DFT results

| crystal | space group | system | functional | remark | complex binding energy (Ba_Hf^{+1} + In_Hf^{-1} -> (Ba_Hf-In_Hf)^{0}, isolated defects minus complex) [eV] |
|---|---|---|---|---|---|
| monoclinic HfO2 | P21/c | indium–barium complex (In_Hf–Ba_Hf) | r²SCAN | the host may rearrange around Ba_Hf–In_Hf(0); the host may rearrange around Ba_Hf(+1); a lower state of Ba_Hf(+1) may be missing | 0.98 |